Computed values

PBEsol gives Ti2Cu3Si (P63/mmc) a bulk modulus B0 of 164 GPa.